[PET-OMAD-S+D3(BJ) (machine-learned potential)] Rh8AlGa7 [R3]: bulk modulus = 198 GPa